Calculated properties

formula & symmetry & system & method & remark & result \\
\hline
Cr1 O6 Sr2 Ta1 & No. 124 & - & PBEsol+U & not the ground state & largest atomic spin magnetic moment 2.767 μB \\
Cr1 Ga1 Se3 & No. 11 & alternating spin-up and spin-down (010) planes & r2SCAN+rVV10 & - & largest atomic spin magnetic moment 3.116 μB; energy referenced to the state obtained from a ferromagnetic (FM) initial guess 5.19 meV per Cr atom \\
Am1 I1 O1 & - & two-dimensional structure & PBEsol & - & largest atomic spin magnetic moment 5.321 μB \\
Fe2 Te1 & No. 12 & - & HSE06 & - & largest atomic spin magnetic moment 3.008 μB \\
Ca1 Cr1 F5 & No. 71 & - & r2SCAN & - & largest atomic spin magnetic moment 2.833 μB \\
Eu1 Ge2 Pd1 Ru1 & No. 119 & - & r2SCAN & - & largest atomic spin magnetic moment 6.451 μB \\
Ba1 Cr1 Nb1 O6 Sr1 & No. 216 & alternating spin-up and spin-down (111) planes & PBEsol & - & largest atomic spin magnetic moment 2.545 μB; energy referenced to the state obtained from a ferromagnetic (FM) initial guess -74.51 meV per Cr atom \\
Mn1 Pd1 S3 Se1 & No. 8 & - & LDA & - & largest atomic spin magnetic moment 2.632 μB \\